Computed values

Calculations on an In atom (bonded to 6 O; 2.79 Å from the defect) at interstitial H (charge +1; as a hydroxyl; nearest metals In at 2.6 Å, In at 2.7 Å, In at 2.8 Å, Ga at 2.9 Å and In at 3.5 Å) in amorphous indium gallium oxide with an atomic In:Ga ratio of 3:1 with r²SCAN (remark: such values missed their lab check, which had only other elements; a learned potential made the glass) yield a nuclear quadrupole interaction constant C_Q(¹¹⁵In) of -182 MHz and an electric field gradient asymmetry parameter of 0.76.

Calculations on gaseous ZrMe (name: methylzirconium) with r²SCAN-D4//ωB97X-D3(BJ) (remark: a ground state's spin is unsure) yield an electronic energy of the quartet relative to the doublet of -0.15 eV.

Calculations on a free-standing (-111) slab of monoclinic (P21/c) HfO2 with 5 cation layers (with 4 × (O added as a peroxide) on each face per 44 Å² cell) with r²SCAN+rVV10 (remark: not checked against measurements) yield a mean effective coordination number CN_eff for cation plane 1 from the top surface and its counterpart from the bottom surface of 7.5, a mean effective coordination number CN_eff for cation plane 2 from the top surface and its counterpart from the bottom surface of 6.8 and a mean effective coordination number CN_eff for cation plane 3 from the top surface and its counterpart from the bottom surface of 6.8.

With HSE06 (partly with r²SCAN force constants) + T-matrix and Boltzmann transport, we obtain for Zr on Al's site in wurtzite AlN [P63mc] (charge +1, no free-carrier scattering, 1e20 defects/cm³) (remark: the same calculation in r2SCAN missed its lab check on dopants that give free carriers; the defect's scattering is probably a little low) a 300 K lattice thermal conductivity k⊥c of 141 W m⁻¹ K⁻¹ and a κL ∥ c at room temperature of 138 W m⁻¹ K⁻¹.

With GGA-PBEsol, we obtain for cubic rocksalt (B1) GaN with zinc and hafnium substituting 12.5% and 12.5% of the cations, respectively (stress-free, one quasi-random Ga36Zn6Hf6N48 cell) (remark: the same calculation in r2SCAN+rVV10 missed its lab check) a relative energy with respect to the wurtzite phase of 568.7 meV per formula unit.

With scalar-relativistic LDA, we obtain for a pair of neutral Cd and Sb atoms in vacuum (lowest electronic state found, head-on collision, by centre-of-mass energy) (remark: not checked against measurements) a distance of closest approach at 1 eV of 2.135 Å, a distance of closest approach at 3 eV of 1.983 Å, a distance of closest approach at 10 eV of 1.750 Å, a distance of closest approach at 30 eV of 1.504 Å, a distance of closest approach at 100 eV of 1.230 Å and a distance of closest approach at 300 eV of 0.983 Å.

With DD-PBE0 on HSE06 geometries, we obtain for the (Sn_In + V_Ga) complex in indium gallium zinc oxide (InGaZnO4) [P2/m] (Ga and Zn ordered in rows, charge -1, spin 1/2, on the In site with 6 O at a mean 2.19 Å, about C1 symmetry, nucleus: Zn with 4 O at 1.95 to 2.01 Å, 1.98 Å from the atom with the most spin) an atomic spin population (Voronoi partitioning) of 0.008 electrons.

Calculations on ruthenium interstitial migration in 4H-carborundum [P63mc] (path: the lowest for long-range travel within one plane, charge +2) with HSE (remark: a rival form or path lies close; not checked against measurements) yield a lowest eigenvalue of the saddle-point elastic dipole tensor relative to the orientation-averaged ground state (positive for lattice expansion) of -1.4 eV, a middle eigenvalue of ΔP = P_saddle − ⟨P_ground state⟩, with ⟨ ⟩ the average over orientations (positive for lattice expansion) of 8.1 eV and a largest eigenvalue of ΔPij = Pij(saddle) − ⟨Pij(ground state)⟩ averaged over orientations (positive for lattice expansion) of 18.6 eV.

With r²SCAN-D4//ωB97X-D3(BJ), we obtain for the gas-phase dissociative electron attachment e⁻ + NEt → H2CN + CH3⁻ (parent molecule: ethylnitrene) (remark: not checked against measurements) a thermochemical onset at 0 K of 1.00 eV.

With r²SCAN+rVV10, we obtain for the etch step F2(g) → F (on a further H) + F (on a further N), with the surface's N-H parted, which frees HF (the first reaction of F2 near the Si-N back bond of (*N)3SiF) on amorphous Si3N4 surface with 4.3 F/nm² and 4.3 NH/nm² (at a site with one N that starts bonded to Si at 1.74, Si at 1.77 and Si at 1.79 Å, 1.16 nm² cell) (remark: this method missed its lab check on barriers; another bond may react more easily; its edge-sharing tetrahedra may be unusually reactive; no saddle was found; one patch of a glass that a learned potential made; one site of one small amorphous model; the barrier from the intact adsorbed state is unknown; the surface is metastable, as it has a lower form) an Ea from the start of the path of 0.00 eV.

Calculations on yttrium substituted for hafnium at the head-to-tail 90° domain wall on the (011) plane of HfO2 (space group Pca2_1) (a twin that exchanges b and c, by the operation (a,c,b), charge -1, defect at (0, 0, 0) of the non-polar parent's cell, one defect per 74 Å² of wall, wall moving with oxygen staying in its cation tetrahedron) with HSE06 on r²SCAN+rVV10 geometries (remark: not checked against measurements) yield a pristine-wall migration barrier for the same area of wall of 0.060 eV.

Calculations on the H-transfer step from adsorbed CHC to the Ru(0001) surface, CHC* → C2* + H* with harmonic transition-state theory on r²SCAN+rVV10//rev-vdW-DF2 (remark: the same calculation in rev-vdW-DF2 missed its lab check on barriers) yield a log10(k1/s⁻¹), forward step, T = 200 °C of 0.7, a log10(k1/s⁻¹), forward step, T = 300 °C of 2.9, a log10(k1/s⁻¹), forward step, T = 400 °C of 4.5 and a log10 of the site-normalized backward rate constant in s⁻¹ at unit coverages, 300 °C of 5.7.

Calculations on a Si atom (bonded to 1 H at 1.48 Å, 2 O at 1.61 to 1.64 Å and 1 Si at 2.36 Å; bonded to the added H; 0.6 Å into the Si from the interface) at a regular Si-Si bond with added 2 H (charge 0; 1.3 Å into the Si from the interface) in a stack of structural model 2 of SiO2 on (001)-oriented Si with PBEsol ΔSCF on HSE06 geometries (remark: atoms' shifts narrowly missed their lab check; one small model of the interface; atoms move off their sites; the named bond stays whole, and another breaks; the frozen core made Si's shifts 12% too large in test molecules) yield a Si 2p BE shift (zero at the mean line inside defect-free Si) of 1.62 eV, a Si 2p initial-state shift with respect to the average binding energy in the interior of the silicon without the defect of 0.56 eV and a ΔBE(Si 2p), final-state term, w.r.t. mean line inside defect-free Si of 1.06 eV.

Calculations on the loss of H⁺ from [Zn(H2PO4)(H2O)5]⁺ to give [Zn(HPO4)(H2O)5] in water (ligand, in any protonation state: phosphate) with ωB97M-V/SMD//B3LYP-D4 with 12 explicit outer waters (remark: this method missed its lab check; the method's mean absolute error on like measurements is 1.6 log units) yield an acid ionization constant (pK_a) at 25 °C of 1.8 and a ΔrG° at 25 °C of 10.0 kJ mol⁻¹.

Calculations on the gas-phase dissociative ionization e⁻ + WOF4(OMe2) → WOF4 + Me2O⁺ + 2 e⁻ with B2GP-PLYP-D3(BJ)//ωB97X-D3(BJ) (remark: not checked against measurements) yield a thermochemical onset at 0 K of 10.80 eV.

Calculations on the gas-phase dissociation SiCl2(SMe) → SiCl2 + SMe with ωB97M-V//ωB97X-D3(BJ) (remark: not checked against measurements) yield a bond dissociation energy (BDE) at 0 K of 1.76 eV.